Calculated properties

Formula & Symmetry & Method & 3d orbital population per Cu atom (occupied states) & Band center ε_3d − EF of occupied Cu states [eV] & 5d orbital population per Au atom (occupied states) & Band center ε_5d − EF of occupied Au states [eV] \\
\hline
intermetallic Mg2CuAu9 & P4/mmm & DFT (r2SCAN) & 9.8 & -2.33 & 9.8 & -4.80 \\